Simulation summary

Q: What does HSE06 with spin-orbit coupling where it matters, at 300 K give for TeO$_{2}$ [Ia-3] (carriers: electrons)?
A: The electron density-of-states effective mass (HSE06) is 0.40 m_e.